First-principles data

bare Si(100), with buckled dimers (p(2×2)), surface Si atom (bonded to 3 Si, and to N of the adsorbate; 0.5 Å below the adsorbate-free surface's top heavy atom) beside intact adsorbed benzotriazole, coverage 0.85 per nm² by r2SCAN on r2SCAN+rVV10 geometries -> ground-state QTAIM charge of Si 0.24 e, Bader atomic charge q(Si) in the core-hole final state, hole charge counted -0.57 e